DFT results

V9Cr4 [R-3m], on the lattice of V9W4 by PBEsol -> density of states within about 0.4 eV of the Fermi level 1.170 states/eV per atom, spin polarisation near the Fermi level 0.38 %, largest spin moment on one atom 0.395 μB
Mo5CoPd3Pt [Pmm2] by EAM (force field) -> lowest optical phonon at the zone centre (negative if imaginary) -39.86 cm⁻¹
MgHg2Zn2Se5 [I-4m2] by HSE06 -> lattice constant a 4.193 Å, lattice constant c 29.81 Å, density 6.027 g/cm³, mean distance to the nearest neighbour 2.547 Å
Cd8S6TeSe [Pm] by SevenNet-0 (machine-learned potential) -> volume 27.8 Å³/atom
Zr2CoPdSi2 [C2/m] by PBEsol -> bulk modulus 182 GPa
Cr3PtN [P-4m2] by PBEsol -> formation energy -0.44 eV/atom
Zn5S3Se2 [R3m] by r2SCANh -> calculated band gap 2.64 eV
ordered SnSe0.5Te0.5 [Cm] by rev-vdW-DF2 -> volume 29.9 Å³/atom